At the PBEsol level, B substituting for Si in Si4C3Ge (P-43m) (1 in 32) (remark: doubtful) shows a density of electronic states g(E) within roughly 0.4 eV on either side of the Fermi level of 0.162 states/eV per atom.
According to PBEsol, the (10-11) surface of Fe2O3 (R-3c) (5.8 Å film) has an average nearest-neighbor distance of 1.811 Å, a slab thickness between the outermost nuclei of 5.406 Å and a min. internuclear distance of 1.763 Å.